{"formula": "CuPt-ordered In0.5Ga0.5Sb", "case": "(11-20) surface plane, 6.7 Å thick film", "xc": "LDA", "remark": "doubtful: it includes the strain energy of another functional's geometry", "surface energy [J/m^2]": 0.6}
{"formula": "ZrNbSi", "sg": "Pnma", "case": "(010) surface, 7.2 Å film", "xc": "PET-OMAD-S (machine-learned potential)", "surface energy [J/m^2]": 2.4}